Calculated properties

Formula; Symmetry; Functional; Result
LaNi3Al2; P4/nmm; r²SCAN; ΔEf -0.40 eV per atom
FeIn2CrO6; R3; HSE; "largest local moment 4.01 μ_B; magnetic polarization J 0.21 T; E(lowest non-FM order) − E(FM) -31 meV per magnetic atom"